TiCo2Ni3Al4 [P4mm, no. 99]; r2SCAN+rVV10+SOC; mean density of states in a window of roughly ±0.4 eV centred on EF: 0.634 states/eV per atom
Ba3Cu2Fe2O5Se2 [Fmmm, no. 69], Mg dopant on a Cu site (Mg_Cu), on 1 of 4 sublattice sites; DFT-PBEsol (remark: not the ground state; doubtful: it relaxed to a cell whose proportions differ from the given one's by over 8%); substitution energy E_sub: -1.44 eV
Cs2ZrO3 [Cmcm], neutral O vacancy (3-fold site), 36-atom cell; DFT-PBEsol; calculated maximum bandgap in the neighbourhood of the Fermi energy: 2.661 eV; calculated energy gap between occupied and unoccupied states: 1.138 eV
YMn2B2 [I4/mmm, no. 139], C dopant on a B site (C_B), on 1 of 10 sublattice sites; r2SCAN+rVV10; mean density of states in a window of roughly ±0.4 eV centred on EF: 0.453 states/eV per atom; spin polarisation of the electronic states near the Fermi level: -19.68 %; net spin magnetization integrated over the cell: 20.12 Bohr magnetons; maximum local spin moment: 2.186 Bohr magnetons
BaPd2Ga [R-3m, no. 166], (11-20) surface, film thickness 13.1 Å; SOGGA; work function Φ: 3.13 eV
AgZnGaSe3 [P1, no. 1]; DFT-HSE06; shear modulus (VRH average): 22.45 GPa; Young's modulus (Voigt–Reuss–Hill average): 59.51 GPa; ν_VRH: 0.325; longitudinal wave speed cL in a polycrystal: 3.997 km s⁻¹; aggregate shear-wave velocity VS: 2.035 km s⁻¹; Debye temperature ΘD from the average sound velocity: 233.8 K
HfZrO4 [Pc, no. 7], (010) surface, film thickness 10.1 Å; PBE0@PBE; calculated band-gap energy: 6.01 eV
IrO3 [R-3c, no. 167], (11-20) surface, film thickness 12.0 Å; vdW-DF2; work function Φ: 6.73 eV